compound; symmetry; system; method; shortest He-Al interatomic distance [Å]; distance between the He atom and the closest Al site of the perfect lattice [Å]; He jump distance [Å]
Ru2Al3; I4/mmm; He migration by the interstitial mechanism, at the highest saddle for diffusion within the (001) plane, He next to 2 Al; r2SCAN; 1.68; 1.35; 2.29